formula & symmetry & case & method & remark & result & lab value \\
\hline
Fe$_{3}$Mn$_{3}$Ni & R3m & - & r2SCAN-L & - & density of states within about 0.4 eV of the Fermi level 1.114 states/eV per atom; spin polarisation near the Fermi level 11.35 %; largest spin moment on one atom 2.475 μB & - \\
Ti5In6 & Immm & (001) surface, 19.8 Å film & HSE06 & doubtful: it includes the strain energy of another functional's geometry & surface energy 1.46 J/m² & - \\
AlGaPt$_{2}$Sr(100) surface & I$\bar{4}$m2 & 10.5 Å slab & r²SCAN & - & surface energy 1.13 J/m² & - \\
Ba$_{4}$HfO$_{6}$ & R$\bar{3}$c & - & HSE06 & - & theoretical widest gap near the Fermi level 4.513 eV; theoretical gap between filled and empty levels 4.513 eV & - \\
A-type O$_{3}$Y$_{2}$ & P$\bar{3}$m1 & - & HISS & - & theoretical smallest direct gap 6.974 eV & O3Y2 (cubic, Ia-3): band gap = 5.6 eV \\
Ga$_{3}$Zr$_{5}$ & - & (101)-oriented slab, t ≈ 7 Å, outermost Ga atoms replaced with In & r²SCAN & - & density of states within about 0.2 eV of the Fermi level 1.114 states/eV per atom & - \\
Rh$_{2}$Sn$_{2}$Sr(100) surface & I4/mmm & 6.6 Å slab & r²SCAN & - & mean distance to the nearest neighbour 2.721 Å; distance between the film's outermost nuclei 4.721 Å; shortest distance between two atoms 2.508 Å & - \\
Cl$_{6}$MnRbV(11$\bar{2}$0) surface & P312 & 6.3 Å slab & HSE06 & - & net moment 0.78 μB per atom & - \\
NbPd$_{2}$Pt$_{4}$ & C2/m & - & PBEsol & - & lowest optical phonon at the zone centre (negative if imaginary) 97.88 cm⁻¹ & - \\
MgPbSSe & P$\bar{6}$m2 & antimony on the sulfur site (next to 6 Mg), 1/8 substitution & r²SCAN & doubtful: the moment doesn't fit the electron count, so bands are partly filled on this k-mesh & net spin moment of the cell 0.889 μB; largest spin moment on one atom 0.324 μB & - \\
GeLa$_{2}$Rh$_{3}$ & R$\bar{3}$m & indium on the germanium site, 1/4 substitution & N12 & - & density of states within about 0.4 eV of the Fermi level 0.545 states/eV per atom & - \\
FePt$_{2}$Ti & P4/mmm & neutral vacant iron site, cell size N$_{atoms}$ = 32 & PBEsol & - & density of states within about 0.4 eV of the Fermi level 0.562 states/eV per atom; spin polarisation near the Fermi level -64.26 %; net spin moment of the cell 12.78 μB; largest spin moment on one atom 2.405 μB & - \\
CaMgO$_{8}$Sc$_{4}$ & R3m & silver on the calcium site, 1/4 substitution & HSE06 & - & substitution energy 6.71 eV & - \\
BaCu$_{3}$InS$_{4}$ & Ama2 & gallium on the indium site, 1/4 substitution & r2SCAN+SOC & doubtful: it includes the strain energy of another functional's geometry & substitution energy -0.24 eV & - \\
RbNiBr3 & P63/mmc & (10-10) surface, 12.5 Å film & PBEsol+DMFT & not the ground state & largest lasting moment of a d shell in the paramagnet 1.880 μB; largest instantaneous moment of a d shell 1.913 μB & - \\
CoNi$_{2}$ & - & (001)-oriented slab, approximately 12 Å thick, {111} in cubic notation, with platinum replacing the outermost nickel & HSE06 & - & net moment 1.03 μB per atom & - \\